First-principles data

La12CoNi9Ir2Al12 (P31m) by r2SCAN+rVV10 (remark: the magnetic order is undecided) → net spin moment 0.00 Bohr magnetons per atom
Ti3MoTe3O2F16 (P1) by r2SCAN+rVV10 → net spin moment 0.00 Bohr magnetons per atom
AsS3 (P321) by r2SCAN+rVV10 → net spin moment 0.00 Bohr magnetons per atom
MgAl2SiP4 (Pmn21) by DFT (r2SCAN) → net spin moment 0.00 Bohr magnetons per atom
Pb2YSbO6 (C2) by DFT (r2SCAN) → net spin moment 0.00 Bohr magnetons per atom
Zr3FeAl5 (P-3m1) by DFT (r2SCAN) → net spin moment 0.00 Bohr magnetons per atom
Hf2V2C3As (P63/mmc) by DFT (PBEsol) → net spin moment 0.00 Bohr magnetons per atom
Ba8O(O2)7 (I4mm) by HSEsol → net spin moment 0.00 Bohr magnetons per atom
SrGaSbO (Pnma) by r2SCAN+rVV10 → net spin moment 0.00 Bohr magnetons per atom
Hf3Au2C2 (R-3m) by DFT (r2SCAN) → net spin moment 0.00 Bohr magnetons per atom
InAl3Sb3As (Pmc21) by DFT (r2SCAN) → net spin moment 0.00 Bohr magnetons per atom
Zr16N17 (P-1) by DFT (r2SCAN) → net spin moment 0.00 Bohr magnetons per atom